Simulation summary

## IGZO in #10, magnesium–silicon complex (Mg_{Zn}–Si_{Ga}), Ga and Zn ordered in rows, charge +1, C1 symmetry, local vibrational mode: the 4th highest of 4
r2SCAN results
remark: its lab check passed, but had no case like this
²⁸Si→³⁰Si isotope shift of the harmonic frequency for the defect's Si atom: -6.5 cm^-1

## alpha-quartz silica, oxygen–oxygen complex (O_{i}–O_{i}), charge 0, C1 symmetry, local vibrational mode: the only one, mainly a stretch of O-O
r2SCAN results
remark: its lab check passed, but had no case like this
change in harmonic vibrational wavenumber when oxygen-18 replaces both oxygen-16 atoms of the defect: -92.4 cm^-1

## monoclinic zirconium dioxide, aluminum–hydrogen complex (Al_{Zr}–H_{i}), charge -2, C1 symmetry, local vibrational mode: the 3rd highest of 3
r2SCAN results
harmonic isotopic shift on replacing ¹⁶O with ¹⁸O at a site 2.33 Å from the defect's H: -4.3 cm^-1

## wurtzite GaN in P63mc, Ca on Ga's site next to interstitial H, charge 0, Cs symmetry, local vibrational mode: the highest of 4, mainly a stretch of N-H
r2SCAN results
H→D isotope shift of the defect's harmonic vibrational frequency: -923.3 cm^-1
ν(H)/ν(D) (harmonic, H → D at the defect): 1.370
Δω_harm (¹⁴N → ¹⁵N at an N site 1.02 Å from the defect H): -7.2 cm^-1